ZnSe [#216], V_Se at the Zn core of the 30° Shockley partial dislocation, Burgers vector 1/6⟨112⟩, line along ⟨110⟩, glide plane (111), core structure: glide set, unreconstructed, one defect per 16.0 Å of line
functional: dielectric-dependent r2SCAN hybrid on r2SCAN geometries
remark: the same calculation in r2SCAN missed its lab check in Si
binding energy to the dislocation (positive = attractive) for a mid-gap Fermi level, charge state 0 at the core and +2 in the bulk: 0.44 eV

aminated m-HfO2(001) (3.8 μ-NH2 nm⁻², 3.8 μ-OH nm⁻²), intact adsorbed N2H4, coverage 0.95 per nm²
functional: r2SCAN on r2SCAN+rVV10 geometries
remark: the surface is metastable, as it has a lower form
E_vac(with adsorbate) − E_vac(without adsorbate): -0.59 eV

M-phase (P21/c) ZrO2 (001) film with 6 layers of metal ions and vacuum on both sides, 2×1 cell, bare, doped with 1 Si for Zr per 54 Å² cell, dopants in the second cation layer
functional: PBEsol on r2SCAN+rVV10 geometries
remark: the same calculation in r2SCAN+rVV10 missed its lab check; the doped film is only metastable with the dopants in the middle
segregation energy relative to the film center (negative = favorable): -0.445 eV per Si

gas-phase protolysis MgCp2 + HI → MgCpI + CpH
functional: ωB97X-D3(BJ)
298 K reaction entropy at 1 bar: 31.2 J/(mol K)
ZPE contribution to the enthalpy of reaction: 12.3 kJ/mol

alpha-SnO [#129], N_O, charge -1, S4 but nearly D2d symmetry
functional: PBEsol at r2SCAN's lattice
interatomic distance d_N–Sn from the defect N, averaged over 4 adjacent Sn atoms: 2.175 Å

adsorbate-free Si(100) with buckled Si-Si dimers in a p(2×2) arrangement, surface Si atom (bonded to 3 Si, and to Cl of the adsorbate; 0.3 Å below the adsorbate-free surface's top heavy atom) beside the adsorbed product of the step SiCl3* → SiCl2* + Cl* (earlier: Si2Cl6 dissociates at its bond to SiCl3; SiCl3 = trichlorosilyl), coverage 0.85 per nm²
functional: PBEsol ΔSCF on r2SCAN+rVV10 geometries
remark: its lab check passed, but had no case like this; the product may have lower forms
binding energy Eb of the silicon 2p3/2 level with respect to the vacuum level of the surface without adsorbates (calibrated to one measured line): 105.12 eV
XPS chemical shift of Si 2p3/2 from the substrate component: 0.78 eV

Al3Nb [#139], Cl_i, another low site, Cl next to 5 Al and 1 Nb, host Al displaced off the lattice sites, 1.43 Å from the nearest ideal Al site
functional: r2SCAN
shortest Cl-Al interatomic distance: 2.15 Å
shortest Cl-Nb interatomic distance: 2.33 Å

glassy In2O3, In atom (bonded to 5 O; to 6 O without the defect; 2.24 Å from the defect) at an O vacancy (charge +2; the missing O was bonded to 4 In; nearest metals In at 2.2 Å, In at 2.6 Å, In at 2.7 Å, In at 2.8 Å and In at 3.6 Å)
functional: LAK on r2SCAN geometries
remark: such values missed their lab check, which had only other elements; a learned potential made the glass; includes a lasting rearrangement of the glass
C_Q (e²qQ/h) of ¹¹⁵In: 160 MHz

adsorbate-free Ge(100) with buckled Ge-Ge dimers in a p(2×2) arrangement, adsorbed product of the step TiCl4 → TiCl3* + Cl*, coverage 0.78 per nm²
functional: r2SCAN on r2SCAN+rVV10 geometries
remark: the product may have lower forms
E_vac(with adsorbate) − E_vac(without adsorbate): 0.41 eV

α-quartz SiO2 [#154], (Ge_Si + Na_i) complex, charge 0, spin 1/2, about C1 symmetry, nucleus: Ge with 4 O at 1.82 to 1.91 Å, part of the defect and with the most spin
functional: DD-PBE0 on HSE06 geometries
remark: this charge is never the stable one
⁷³Ge quadrupolar coupling constant: -48.1 MHz
atomic spin population (Voronoi partitioning): 0.528 electrons

wurtzite CdSe [P63mc], Ir on Cd's site
functional: HSE06
lowest charge state that is stable: 0.00 e

single Sr atom on free-standing ML 1T-HfSe2 with a top-bottom Se vacancy pair at the shortest possible separation, at its deepest site
functional: r2SCAN+rVV10
absolute out-of-plane displacement from the sheet mid-plane: 2.87 Å
net Bader charge of Sr: 1.44 e
nearest-neighbour Sr–Se distance: 3.01 Å
nearest-neighbour Sr–Hf distance: 3.47 Å

FeCo [#221], in shear on (110) along [001], other stresses relaxed
functional: PBEsol
remark: past the first instability in PBEsol
volumetric strain at a shear strain of 21%: 2.9 %
volumetric strain at a shear strain of 24.5%: 3.6 %
volumetric strain at a shear strain of 28%: 4.3 %
volumetric strain at a shear strain of 31.5%: 4.8 %

V_O–S complex near the a-Al2O3/a-InGaZnO4 interface, 0.2 Å into the amorphous InGaZnO4 from interface 1
functional: r2SCAN
remark: one site in one model; shallow levels aren't counted; the passivant doesn't stay bonded at the defect; the defect moves or rebonds away from this site; includes a wider rearrangement of the stack; a more oxidized form may be more stable; its depth differs with its charge
equilibrium trap charge state with EF at Ev of a-InGaZnO4: 6 e

HfO2 (amorphous) on WS2 (monolayer), Hf atom (bonded to 5 O at 1.91 to 2.18 Å and 1 Cl at 2.74 Å; bonded to the added Cl; 2.3 Å into the amorphous HfO2 from the interface) at an O dangling bond (backed by two Hf) with Cl in place of the O (charge 0; 1.0 Å into the amorphous HfO2 from the interface) in a stack
functional: HSE06 ΔSCF on HSE06+D3(BJ) geometries
remark: atoms' shifts narrowly missed their lab check; one small model of the interface; the frozen core made Hf's shifts 21% too large in test molecules
ΔBE(Hf 4f) vs. the interior mean of defect-free amorphous HfO2: -0.17 eV

a-Ga-Zn-O (cation ratio Ga:Zn = 2:1), Ga atom (bonded to 5 O; 3.78 Å from the defect) at an O vacancy with one H 3.5 Å away (charge -1; as H on metal; the missing O was bonded to 2 Ga and 1 Zn; the metals nearest to the vacant site are Ga at 1.3 Å, Ga at 1.8 Å, Zn at 2.1 Å, Ga at 3.2 Å and Ga at 3.5 Å)
functional: HSE06 on r2SCAN geometries
remark: such values missed their lab check; a learned potential made the glass; metals trap two of the electrons
⁷¹Ga quadrupolar coupling constant C_Q: 17.1 MHz

N interface diffusion at the Cu(111) ∥ Ti(0001) CSL interface, matched at 4:3 surface cells, rotated by 30°, Ti strained by -0.6% and -0.6%
functional: RPBE
remark: the same calculation in r2SCAN missed its lab check; an idealized interface; metastable, as the host can rebuild around the defect; the defect probably lies lower away from the interface
solute segregation energy from the preferred site in bulk copper (negative for binding): -3.80 eV

cubic Sc2O3 [Ia-3], N on O's site, charge +4, C1 symmetry
functional: PBEsol at r2SCAN's lattice
interatomic distance d_N–O from the defect N, averaged over 2 adjacent O atoms: 1.360 Å

InN, O_i, charge +1, 1 unpaired electron
functional: r2SCAN + T-matrix
remark: not checked against measurements; the defect's scattering is probably a little low; a charged defect's resonance can depend on the cell's size; leaves out scattering by the defect's spin or reorientation; rough, as an atom is too loosely held to be harmonic
lowest-lying phonon scattering resonance frequency, phase-shift derived, sharp or broad: 2.2 THz

TiSi2 [#63], P_i migration, at rest P takes a site of Si and pushes that atom out, in the slowest direction, along [010]
functional: RPBE + harmonic transition-state theory on rescaled r2SCAN geometries and vibrations
remark: not checked against measurements; the lowest interstitial has a host atom off its site, which may take a high barrier to reach; in the undisturbed crystal it would dissolve less, bind to vacancies more strongly and perhaps move faster; one saddle of the network is mostly a move of host atoms, with an assumed prefactor; a lower path may have been missed; most of the impurity would be trapped at vacancies, so a measured diffusivity would be lower; reaching this path from the most stable site may cost more
common logarithm of the diffusion constant in m² s⁻¹ at 100 °C: -24.0
common logarithm of the diffusion constant in m² s⁻¹ at 400 °C: -16.3
common logarithm of the diffusion constant in m² s⁻¹ at 800 °C: -12.8
Arrhenius activation energy Ea of diffusion at 400 °C: 1.27 eV
common logarithm of the diffusion frequency factor D₀ in m²/s at 400 °C: -6.9

the reaction Ni(Cp)* → Ni(cyclo[CCHCHCHCH])* + H* on Al-terminated Ni2Al3(10-11)
functional: RPBE//rev-vdW-DF2
ETS − EIS, with the adsorbed reactant as initial state: 1.71 eV

uncovered (110) surface of TiO2 with the rutile structure, ordered monolayer of the carboxylic acid C12H24O3 (R-COOH → RCOO* + H*, R = 11-hydroxyundecyl, H* on a surface anion)
functional: r2SCAN+rVV10 on rev-vdW-DF2 geometries
remark: this kind of calculation missed its lab check; sensitive to the slab's thickness; at one density or more, not every molecule is bonded to the surface; at one density or more, protons moved, so the layer isn't quite the equation's product
surface density that minimises the energy per adsorbed molecule (2.61, 3.49 and 5.23 compared): 2.61 molecules/nm²

the aqueous cleavage of the B-O bond of B(OH)2-OSi(OH)3 (a cluster model of borosilicate glass) by HF, 2 further explicit waters, etchant at 1 mol/L, associative path
functional: ωB97M-V/C-PCM//B3LYP-D4
remark: this method missed its lab check; in ωB97M-V/SMD it lies below a neighboring minimum, so is no barrier from that side
relative Gibbs energy of TS2 (hydrogen transfer, 25 °C, separated reactants as zero): 36.8 kJ/mol

CH2C(CH2)N* → CH2CN* + CH2* on Al-terminated NiAl(100)
functional: optB88-vdW//rev-vdW-DF2
remark: not checked against measurements
ΔEr (each adsorbed species calculated separately): 0.51 eV